DFT results

Compound, Symmetry, Case, Theory, Remark, Result
RuIrCuAl, "P4mm, No. 99", "Ag on the Cu site (Ag_Cu), 1 of 8 replaced", DFT (r2SCAN), -, density of states within about 0.4 eV of the Fermi energy 0.689 states/eV per atom
Mg2Zn3SSe4, R3m, -, DFT (r2SCAN), -, a-axis lattice constant 4.036 Å; c lattice constant 49.81 Å
K2CuO2, -, "(110) film, about 11 Å thick (on the ordered crystal's own axes), with Ni for the outermost Cu", hybrid DFT (HSE06), doubtful, electron affinity (EA) 3.0 eV
TaWSSe3, "P-6m2, No. 187", "neutral Se vacancy (V_Se) (site 3 of 3), 36-atom simulation cell, with respect to the elemental phases", PET-MAD-S 1.6 (machine-learned potential), doubtful: it includes the strain energy of another functional's geometry, formation energy E_f 3.5 eV
ilmenite-type CuVO3, "R-3, No. 148", "Ir on the Cu site (Ir_Cu), 1 of 8 replaced", TASK, -, total spin magnetic moment of the cell 2 Bohr magnetons; largest on-site spin moment 1.002 Bohr magnetons
RbSbO2, "C2/c, No. 15", -, hybrid DFT (HSE06), -, theoretical direct band gap 3.322 eV
Au2CuSn4, C2/m, "(110) surface, 3.9 Å film", DFT (r2SCAN), doubtful, density of states within about 0.2 eV of the Fermi energy 0.517 states/eV per atom
ordered WS1.5Te0.5, "P2/m, No. 10", "atomically thin sheet, 1L nanosheet", PET-OMat-S+D3(BJ) (machine-learned potential), -, cleaving energy 0.6 J/m^2
Ti2TaAl9, C2/m, -, EAM (force field), without LO-TO splitting, highest Γ-point phonon frequency 293 1/cm
(010)-oriented Ba2Mg2Ga surface, "C2/c, No. 15", film thickness 11.1 Å, hybrid DFT (HSE06), -, theoretical electronic band gap 0.0 eV
Sr2ScPd7P3, "I-4m2, No. 119", "K on the Sr site (K_Sr), 1 of 4 replaced", PET-OMat-S (machine-learned potential), -, energy of substitution 2.1 eV
HfSnPtSe6, "Cm, No. 8", "atomically thin sheet, 1L nanosheet", MACE-MPA-0+D3(BJ) (machine-learned potential), -, cleaving energy 0.5 J/m^2
ordered Mg0.75Cd0.25S, "P-43m, No. 215", "Se on the S site (Se_S), 1 of 16 replaced", DFT (r2SCAN), -, a-axis lattice constant 5.731 Å; average of the 4 shortest interatomic distances from the doping site 2.570 Å; lattice volume change on a per-atom basis 0.898 %
Cd5Zn2S6Se, R3m, "neutral Cd-on-Zn antisite (next to 4 S), 42-atom cell", DFT (LDA), -, theoretical largest eigenvalue gap in the neighborhood of the Fermi level 0.813 eV; theoretical electronic gap between occupied and empty levels 0.813 eV
TiMo3S5Se3, "Cm, No. 8", "N on the Se site (N_Se) (site 2 of 3), 1 of 6 replaced", r2SCAN+rVV10, -, a-axis lattice constant 25.80 Å; b-axis length 3.225 Å; c lattice constant 5.626 Å; average of the 3 shortest interatomic distances from the doping site 1.988 Å; lattice volume change on a per-atom basis -0.954 %
TiTa4Nb5, P4/mmm, -, DFT-PBEsol, -, density of states within about 0.2 eV of the Fermi energy 1.599 states/eV per atom
FrCsH2O2, Cm, -, hybrid DFT (HSE06), -, mass density 5.353 g/cm³; average nearest-neighbor distance 1.664 Å; mean interatomic distance between francium and its 11 nearest neighbouring atoms 3.251 Å; mean interatomic distance between cesium and its 11 nearest neighbouring atoms 3.247 Å
CaY2In9, P4/mmm, -, r2SCAN+SOC, -, density of states within about 0.4 eV of the Fermi energy 0.433 states/eV per atom
CrPdAs, "Pnma, No. 62", -, DFT-PBEsol, -, density of states within about 0.4 eV of the Fermi energy 0.361 states/eV per atom; degree of spin polarisation around EF 53.61 %; arithmetic mean of the Voigt and Reuss shear moduli 47.02 GPa; Young's modulus (Voigt–Reuss–Hill average) 127.9 GPa; largest on-site spin moment 3.017 Bohr magnetons; isotropic Poisson ratio (VRH) 0.360
CoNi2Ga6, P-3m1, "Au substituting for Ni, 1 in 8", r2SCAN+rVV10, -, density of states within about 0.4 eV of the Fermi energy 0.490 states/eV per atom
LaYInGa, "P4mm, No. 99", "neutral Y vacancy (V_Y), 32-atom simulation cell, with respect to the elemental phases", DFT (r2SCAN), -, formation energy E_f 1.5 eV
Hf2Fe7, C2/m, -, optPBE-vdW, -, density of states within about 0.4 eV of the Fermi energy 1.002 states/eV per atom; degree of spin polarisation around EF -24.16 %; largest on-site spin moment 2.244 Bohr magnetons
(11-20)-oriented TiIrGe surface, "P-6m2, No. 187", film thickness 4.2 Å, DFT (r2SCAN), -, average nearest-neighbor distance 2.529 Å; film thickness (nucleus to nucleus) 2.791 Å; shortest interatomic distance 2.499 Å
(100)-oriented Sn5Se5S surface, "C2/m, No. 12", film thickness 12.2 Å, PET-OMAD-S (machine-learned potential), -, specific surface energy 0.5 J/m^2
Ti3GaC, C2/m, "Ta substituting for Ti (next to 1 C), 1 in 18", MS1, doubtful: it includes the strain energy of another functional's geometry, energy of substitution 0.3 eV
Rh2Al5, "P6_3/mmc, No. 194", "W on the Rh site (W_Rh) (12-fold site), 1 of 8 replaced", DFT (r2SCAN), -, a-axis lattice constant 7.907 Å; c lattice constant 7.921 Å; average of the 12 shortest interatomic distances from the doping site 2.715 Å; lattice volume change on a per-atom basis 1.380 %
CaSnO3, R-3, "Ti substituting for Sn, 1 in 8", DFT-PBEsol, -, energy of substitution -4.0 eV
Pt3NiO8, "R-3m, No. 166", "atomically thin sheet, 1L nanosheet", rVV10, -, ionisation energy 7.4 eV
WP4, "C2/c, No. 15", "Te on the P site (Te_P) (next to 2 P and 2 W), 1 of 24 replaced", mBEEF, -, density of states within about 0.4 eV of the Fermi energy 0.196 states/eV per atom
Cd4HgSeTe4, I-4, -, DFT-PBEsol, -, bulk modulus B0 43 GPa
(110)-oriented Y5CuGa4 surface, "P4/mmm, No. 123", film thickness 4.9 Å, DFT (r2SCAN), -, density of states within about 0.2 eV of the Fermi energy 0.847 states/eV per atom
Ba2ZnPAs, "P2_1/m, No. 11", -, DFT-PBEsol, -, formation energy -0.9 eV per atom